Computed values

formula; case; theory; remark; result
reaction Si2* → 2 Si* on Ni/Si-terminated NiSi(111); -; harmonic transition-state theory on r2SCAN+rVV10//rev-vdW-DF2; "the same calculation in rev-vdW-DF2 missed its lab check on barriers; the barrier may be far too high, as the path may not begin at the reactant's lowest pose"; log10 of the backward rate constant in s⁻¹ (300 °C, per site at unit coverages) 0.1
gas-phase dissociative ionization e⁻ + ZrH(NHMe)3 → Zr(NHMe)3 + H⁺ + 2 e⁻; -; B2GP-PLYP-D3(BJ)//ωB97X-D3(BJ); not checked against measurements; thermochemical threshold energy at 0 K 16.71 eV
elementary step Rh(C2H5)F* → RhF* + C2H5* on RhAl(110) with mixed Al/Rh termination; -; RPBE//rev-vdW-DF2; this method puts whole depositions too far uphill; reaction energy (each species adsorbed separately) 0.59 eV
gaseous [CuI]2; name: copper monoiodide dimer; ωB97M-V//ωB97X-D3(BJ); not checked against measurements; "adiabatic ionization energy 8.72 eV; adiabatic electron affinity (the anion is rearranged) 1.30 eV"